Calculated properties

Au3NbTe4 (P-43m, no. 215) was studied in HSE06, where its calculated band gap Eg equals 1.62 eV.

VWMn4 (P-3m1, no. 164) (on the lattice of NbWMn4) was studied in HSE06, where its calculated band gap Eg equals 0.00 eV.

AgHgF3 (Pm-3m, no. 221) was studied in LDA, where its calculated band gap Eg equals 0.00 eV.

SrTiIrAl (F-43m, no. 216) was studied in HSE06, where its calculated band gap Eg equals 0.99 eV.

Within DD-r2SCANH, Ag7Zr6F31 (R-3, no. 148) (-0.5% uniaxial strain along [11-20]) is found to have a calculated band gap Eg of 6.75 eV.

V3GeN (Cmcm, no. 63) (+1.2% biaxial strain in the (001) plane) was studied in r2SCAN, where its calculated band gap Eg equals 0.00 eV.

TiTa2NiSi4 (Pmm2, no. 25) (at 6 GPa) was studied in r2SCAN (remark: doubtful: it relaxed to a cell whose proportions differ from the given one's by over 8%), where its calculated band gap Eg equals 0.00 eV.

Within r2SCAN, SiO2 (P6222) is found to have a calculated band gap Eg of 6.29 eV. In experiments on SiO2 (phase not stated), the band gap is 8.8 eV (approximate value).